When MnGa2MoO8 (Cmmm) is calculated with r2SCAN+U, the mean Bader basin volume (Mn) is 6.8 Å³, the mean Bader basin volume (Ga) is 6.9 Å³, the mean Bader basin volume (Mo) is 8.3 Å³ and the mean Bader basin volume (O) is 11.6 Å³.
We ran r2SCAN on CaBePu2N4 (Cmcm) and found that its mean Bader basin volume (Ca) is 13.2 Å³, its mean Bader basin volume (Be) is 1.8 Å³, its mean Bader basin volume (Pu) is 16.3 Å³ and its mean Bader basin volume (N) is 15.3 Å³.
When potassium hexabromoniobate(IV) (K2NbBr6) (P2_1/c) is calculated with r2SCAN+rVV10, the mean Bader basin volume (K) is 21.7 Å³, the mean Bader basin volume (Nb) is 13.3 Å³ and the mean Bader basin volume (Br) is 37.4 Å³.
When NaCoMnCl6 (C2/c) is calculated with r2SCAN+U, the mean Bader basin volume (Na) is 9.7 Å³, the mean Bader basin volume (Co) is 10.6 Å³, the mean Bader basin volume (Mn) is 9.6 Å³ and the mean Bader basin volume (Cl) is 29.7 Å³.
We ran r2SCAN on MgPtZn (Imma) and found that its mean Bader basin volume (Mg) is 6.2 Å³, its mean Bader basin volume (Pt) is 27.4 Å³ and its mean Bader basin volume (Zn) is 14.6 Å³.
When Ba2ZnWO6 (Fm-3m) is calculated with r2SCAN, the mean Bader basin volume (Ba) is 21.1 Å³, the mean Bader basin volume (Zn) is 8.8 Å³, the mean Bader basin volume (W) is 8.5 Å³ and the mean Bader basin volume (O) is 12.4 Å³.
We ran r2SCAN on Ag6In5Ga (Immm) and found that its mean Bader basin volume (Ag) is 19.6 Å³, its mean Bader basin volume (In) is 20.5 Å³ and its mean Bader basin volume (Ga) is 18.4 Å³.
We ran r2SCAN on SmIr2Si2 (P4/nmm) and found that its mean Bader basin volume (Sm) is 16.8 Å³, its mean Bader basin volume (Ir) is 23.1 Å³ and its mean Bader basin volume (Si) is 10.7 Å³.
We ran r2SCAN+rVV10 on Au(HF2)F4 (C2) and found that its mean Bader basin volume (Au) is 11.4 Å³, its mean Bader basin volume (H) is 0.8 Å³ and its mean Bader basin volume (F) is 13.5 Å³.
When C26H40O2 (P-1) is calculated with r2SCAN+rVV10, the mean Bader basin volume (C) is 8.9 Å³, the mean Bader basin volume (H) is 6.7 Å³ and the mean Bader basin volume (O) is 13.8 Å³.
We ran r2SCAN on Mn4Ni2GeSi (P-4m2) and found that its mean Bader basin volume (Mn) is 11.1 Å³, its mean Bader basin volume (Ni) is 12.4 Å³, its mean Bader basin volume (Ge) is 16.1 Å³ and its mean Bader basin volume (Si) is 14.5 Å³.
We ran r2SCAN on AcPaMoO6 (Pc) and found that its mean Bader basin volume (Ac) is 19.2 Å³, its mean Bader basin volume (Pa) is 16.0 Å³, its mean Bader basin volume (Mo) is 11.3 Å³ and its mean Bader basin volume (O) is 12.2 Å³.
We ran r2SCAN+rVV10 on KSrTaSe4 (P2_1/m) and found that its mean Bader basin volume (K) is 22.1 Å³, its mean Bader basin volume (Sr) is 20.0 Å³, its mean Bader basin volume (Ta) is 15.8 Å³ and its mean Bader basin volume (Se) is 39.9 Å³.
When hafnium selenite (Hf(SeO3)2) (R3) is calculated with r2SCAN+rVV10, the mean Bader basin volume (Hf) is 10.2 Å³, the mean Bader basin volume (Se) is 15.7 Å³ and the mean Bader basin volume (O) is 15.6 Å³.
When Hg3S2ICl (C2/m) is calculated with r2SCAN+rVV10, the mean Bader basin volume (Hg) is 23.3 Å³, the mean Bader basin volume (S) is 27.5 Å³, the mean Bader basin volume (I) is 41.0 Å³ and the mean Bader basin volume (Cl) is 31.1 Å³.
When FePd8Zn2 (Immm) is calculated with r2SCAN, the mean Bader basin volume (Fe) is 10.7 Å³, the mean Bader basin volume (Pd) is 16.3 Å³ and the mean Bader basin volume (Zn) is 10.7 Å³.
We ran r2SCAN on Y12Co5Al (Immm) and found that its mean Bader basin volume (Y) is 20.6 Å³, its mean Bader basin volume (Co) is 28.1 Å³ and its mean Bader basin volume (Al) is 44.2 Å³.
We ran r2SCAN on Hf3Ti2Cu3 (Immm) and found that its mean Bader basin volume (Hf) is 17.1 Å³, its mean Bader basin volume (Ti) is 14.0 Å³ and its mean Bader basin volume (Cu) is 18.5 Å³.
When V3(PO4)4 (P2_1/c) is calculated with r2SCAN+U, the mean Bader basin volume (V) is 7.3 Å³, the mean Bader basin volume (P) is 2.8 Å³ and the mean Bader basin volume (O) is 15.6 Å³.
When MgTaOsAl (F-43m) is calculated with r2SCAN, the mean Bader basin volume (Mg) is 5.0 Å³, the mean Bader basin volume (Ta) is 16.3 Å³, the mean Bader basin volume (Os) is 32.3 Å³ and the mean Bader basin volume (Al) is 8.2 Å³.
When HgGeF6 (R-3) is calculated with r2SCAN, the mean Bader basin volume (Hg) is 18.0 Å³, the mean Bader basin volume (Ge) is 5.4 Å³ and the mean Bader basin volume (F) is 13.9 Å³.
When CsBeVTe3 (P2_1/m) is calculated with r2SCAN+rVV10, the mean Bader basin volume (Cs) is 38.3 Å³, the mean Bader basin volume (Be) is 3.1 Å³, the mean Bader basin volume (V) is 12.3 Å³ and the mean Bader basin volume (Te) is 42.7 Å³.
When Ca3Mn2Cu2As4 (P-3m1) is calculated with r2SCAN, the mean Bader basin volume (Ca) is 13.8 Å³, the mean Bader basin volume (Mn) is 14.6 Å³, the mean Bader basin volume (Cu) is 17.2 Å³ and the mean Bader basin volume (As) is 30.3 Å³.
We ran r2SCAN+rVV10 on SrCaSb2As2 (Pm) and found that its mean Bader basin volume (Sr) is 19.5 Å³, its mean Bader basin volume (Ca) is 14.5 Å³, its mean Bader basin volume (Sb) is 34.2 Å³ and its mean Bader basin volume (As) is 30.3 Å³.